Within r²SCAN, As substituting for O in MgCdZn2O4 [I-4] (1 in 16) is found to have a ΔE_sub of 5.4 eV. A neutral N vacancy (next to 4 Al) in GaAl2N3 [I-4m2] (54-atom cell) was studied in PBEsol, where its net μ_spin per cell equals 1 μ_B and its maximum local spin moment equals 0.026 μ_B. Within HSE06, a (1 0 0) slab of tetragonal Cu3Sn [No. 139] (thickness t = 9.6 Å) (remark: doubtful: it includes the strain energy of another functional's geometry) is found to have a specific surface energy of 1.0 J/m². In4Ga2SbP5 [C2/m] was studied in r2SCAN+D4+SOC (remark: doubtful: it includes the strain energy of another functional's geometry), where its formation energy equals 0.0 eV/atom. Within r²SCAN, a (11-20) slab of rhombohedral LaCrAs2 [No. 166] (thickness t = 4.0 Å) is found to have an average distance from each atom to its closest neighbor of 2.568 angstrom, a distance between the top and bottom atomic planes of the slab of 2.248 angstrom and a minimum atomic pair distance r_min of 2.455 angstrom. The (100) surface of PdNiP [P4/nmm] (3.6 Å film) was studied in HSE06, where its calculated VBM–CBM gap equals 0.0 eV. Within rVV10, P_{S} in trigonal SnPt2SSe5 [No. 156] (site fraction 1/4) is found to have an electronic density of states near the Fermi level (within about 0.4 eV) of 0.243 states/eV per atom. Within r²SCAN, Zn_{i}× in monoclinic LaZnHfAs3 [No. 11] (24 atoms/cell) is found to have a maximum displacement of a host atom from its unrelaxed position of 0.129 angstrom. A (11-20) slab of rhombohedral LiRuO3 [No. 161] (thickness t = 7.5 Å) was studied in MS-PBEl, where its electronic density of states near the Fermi level (within about 0.2 eV) equals 0.491 states/eV per atom. FeIrMnAl [F-43m] was studied in LDA (remark: doubtful), where its volume per atom equals 12 Å³ per atom. The (11-20) surface of LiLuTe2 [P-3m1] (8.4 Å film) was studied in PBEsol, where its electron affinity (EA) equals 3.7 eV. P_{Al}× in orthorhombic Ga3AlN2P2 [No. 38] (32 atoms/cell) was studied in HSE06, where its calculated largest spacing between adjacent energy levels near the Fermi level equals 0.823 eV and its calculated energy gap between occupied and unoccupied states equals 0.823 eV. A sheet of MgVI4 [P2/m] (1 layer) was studied in HSE06+D3, where its calculated VBM–CBM gap equals 3.6 eV. Within PBEsol+D3, Mg2STe [I-42d] is found to have a bulk modulus B of 47 GPa. Hf_{Ca} in tetragonal CaSi2 (site fraction 1/10) was studied in PBEsol, where its electronic density of states near the Fermi level (within about 0.4 eV) equals 0.300 states/eV per atom. Within r2SCAN+SOC, Se_{S}× (site 1 of 2) in monoclinic Y4AgSeS2 [No. 10] (32-atom supercell, referenced to the pure elements) (remark: doubtful: it includes the strain energy of another functional's geometry) is found to have a formation energy E_f of 0.5 eV. Within r²SCAN, CrPdPt3 [Cm] is found to have a calculated VBM–CBM gap of 0.0 eV. Within r²SCAN, Pb_{In} in monoclinic Pt3In [No. 12] (site fraction 1/8) is found to have a ΔE_sub of 1.5 eV. Within BEEF-vdW, the (100) surface of Pt6Ni5Al [C2/m] (6.5 Å film) is found to have a workfunction of 5.4 eV. Within HSE06, a (0 1 0) slab of monoclinic GaAlB2P4 [No. 8] (thickness t = 8.7 Å) is found to have an ionization potential (IP) of 5.9 eV. P_{Bi} (site 2 of 2) in rhombohedral BaBiO3 [No. 146] (site fraction 1/8) was studied in HSE06, where its ⟨d⟩ from the doped site to its 6 NNs equals 1.753 angstrom and its change in average atomic volume equals -5.278 %. Within r²SCAN, monoclinic Au9Sn [No. 12] is found to have an a of 9.416 angstrom, a b lattice parameter of 4.191 angstrom, a length of lattice vector c of 9.170 angstrom, a crystal density of 17.36 g/cm^3, an average distance from each atom to its closest neighbor of 2.898 angstrom and an angle between the a and c axes of the conventional cell of 91.64 deg. A neutral Cl-on-N antisite in Li6NCl3 [P-3m1] (40-atom cell) was studied in r²SCAN (remark: doubtful: the moment doesn't fit the electron count, so bands are partly filled on this k-mesh), where its net μ_spin per cell equals 1.666 μ_B and its maximum local spin moment equals 0.017 μ_B. Within MS-PBEl, Ag2Cu2Al3 [R3m] is found to have an electronic density of states near the Fermi level (within about 0.4 eV) of 0.276 states/eV per atom. Within r²SCAN, Zn substituting for Ni (site 1 of 4) in ScMn3Ni8 [P3m1] (1 in 24) is found to have a ΔE_sub of -0.1 eV. Within optB88-vdW, Cd_{Ta} in hexagonal Ta2N [No. 162] (site fraction 1/18) is found to have an electronic density of states near the Fermi level (within about 0.4 eV) of 0.351 states/eV per atom. Within HSE12, a (0 0 1) slab of orthorhombic ZrPtGa2 [No. 62] (thickness t = 4.9 Å) is found to have an electronic density of states near the Fermi level (within about 0.2 eV) of 0.380 states/eV per atom. A (1 1 0) slab of tetragonal Zr5RuCo4 [No. 123] (thickness t = 4.5 Å) was studied in PBEsol, where its specific surface energy equals 1.7 J/m². Within HSE06, the (001) surface of GeSi2 [Pmna] (11.0 Å film, hydrogen-capped) is found to have an electron affinity (EA) of 3.4 eV. Within SOGGA, the (100) surface of CsThS2F [P21/m] (7.9 Å film) is found to have an ionization potential (IP) of 5.1 eV. Within r2SCAN+rVV10, a (11-20) slab of trigonal La2LuScO6 [No. 156] (thickness t = 5.6 Å) is found to have a specific surface energy of 1.4 J/m². Within HSE06, a neutral Te vacancy (site 2 of 6) in Cd2HgZn3Te6 [Pm] (24-atom cell) is found to have a calculated largest spacing between adjacent energy levels near the Fermi level of 1.633 eV and a calculated energy gap between occupied and unoccupied states of 1.633 eV.